First-principles data

Formula, Space group, Method, Volumetric mass density [g/cm³], ΔE vs. competing phases [meV/atom], Cohesive energy E_c [eV atom⁻¹]
Cr1 O3 V1, R-3, r2SCAN+rVV10, 5.15, 1, 6.04